Computed values

compound; symmetry; case; functional; remark; result
gold; Fm-3m; (111) cleavage through a layer of substitutional Ni on Au sites, Ni areal density 3.39 nm⁻², i.e. 1 per 4 in-plane primitive cells, uncharged cell, interlayer spacing 2.38 Å at the cut; r2SCAN; not checked against measurements; relaxed work of separation W_sep (both surfaces combined) 2.01 J/m2
monoclinic P21/c ZrO₂ co-doped with Sr (3.12%) and Nb (6.25%) on the cation sublattice; -; fully relaxed, single Zr₂₉Nb₂SrO₆₄ SQS; LDA; not checked against measurements; "shortest edge length of the pseudo-cubic unit cell 5.087 Å; intermediate pseudocubic lattice parameter 5.188 Å; longest pseudocubic axis 5.235 Å"